Computed values

- CmO2 in Fm-3m, (110) surface, 9.5 Å film: PBEsol (remark: doubtful) density of states within about 0.2 eV of the Fermi level 0.712 states/eV per atom, spin polarisation near the Fermi level 100 %
- Ru2PtCuAl2 in P4/mmm, (110) surface, 8.5 Å film: HSE06 density of states within about 0.2 eV of the Fermi level 0.540 states/eV per atom
- Ag<sub>2</sub>AsSe<sub>3</sub> (010) surface in #44, 18.0 Å film: HSE06 density of states within about 0.2 eV of the Fermi level 0.160 states/eV per atom
- Ta<sub>5</sub>Mo<sub>2</sub> (100) surface in #139, 6.4 Å film: HSE06 density of states within about 0.2 eV of the Fermi level 0.597 states/eV per atom
- BaSrMgPd (11-20) surface in #160, 4.6 Å film: PBEsol density of states within about 0.2 eV of the Fermi level 0.522 states/eV per atom
- YScIrZn, (110) surface slab, about 10 Å thick, with Zr for the outermost Sc: r2SCAN density of states within about 0.2 eV of the Fermi level 0.700 states/eV per atom
- ScNiP (001) surface in #62, 14.0 Å film: PBEsol density of states within about 0.2 eV of the Fermi level 0.454 states/eV per atom
- Pt<sub>2</sub>Zn<sub>4</sub>AlSi (11-20) surface in #187, 10.4 Å film: PBEsol density of states within about 0.2 eV of the Fermi level 0.270 states/eV per atom